First-principles data

compound, space group, case, theory, remark, result
Ga₇AlAs₈, "F4̄3m, no. 216", "substitutional O on the As site (O_{As}), an ordered alloy, on the 16e site with 1 Al + 3 Ga neighbours at a mean 2.45 Å", G0W0 from r2SCAN + r2SCAN relaxation energies, "spin-orbit coupling matters here, and is left out; not converged with the cell's size; not checked against measurements", (+/-) thermodynamic transition level above the valence band edge 1.00 eV
4H-silicon carbide, "P6₃mc, no. 186", "substitutional Sc on the Si site adjacent to a native C interstitial (Sc_{Si}–Cᵢ), in its lowest form at each charge", HSE06, not checked against measurements, "acceptor ionization energy (0/-) 2.04 eV; pressure coefficient of the (0/-1) charge transition level with respect to the valence band edge 1 meV/GPa; shift per unit pressure of the (0/-1) trap depth measured from the conduction band edge, E_C − E_T 2 meV/GPa"